Calculated properties

At the DFT-PBEsol level, hafnium replacing silver at the pure edge (1/2)⟨110⟩ dislocation in metallic silver [#225] (Burgers vector 1/2⟨110⟩, line along ⟨112⟩, glide plane (111), one defect per 9.9 Å of line) shows a bulk value of the shortest Hf bond length of 2.88 Å and a Löwdin atomic charge on Hf (bulk) of -0.29 e.